Simulation summary

* interstitial C near the interface of nitrided SiO2 on 4H-SiC(11-20), 0.9 Å into the amorphous SiO2 from interface 2, bonded to 1 N at charge +2, bonded to 1 H + 1 O + 2 Si at charge -2: TASK (remark: one site in one model; one charge is only metastable; the same calculation in HSE06 missed its lab check) transition level above valence band of 4H-SiC (+2/+1) -0.39 eV